r2SCAN meta-GGA run on Zr3Nb2Si4 (space group P41212) finished: magnetic moment = 0.00 μB/atom
r2SCAN meta-GGA run on FeRuOsGa (space group F-43m, #216) finished: magnetic moment = 0.00 μB/atom
r2SCAN meta-GGA run on Cs3YF6 (space group Fm-3m) finished: magnetic moment = 0.00 μB/atom
DFT (PBE) run on YNiSb (space group P63mc) finished: magnetic moment = 0.00 μB/atom
r2SCAN meta-GGA run on CdFeO3 (space group Pnma, #62) finished: magnetic moment = 0.00 μB/atom
HSE06 hybrid DFT run on SrAgSF (space group P4/nmm, #129) finished: magnetic moment = 0.00 μB/atom
r²SCAN+rVV10 run on NiMnS2 (space group Pmc21, #26) finished: magnetic moment = 0.75 μB/atom
r2SCAN meta-GGA run on Sm2Bi (space group I4/mmm, #139) (remark: 4f moments left out) finished: magnetic moment = 0.23 μB/atom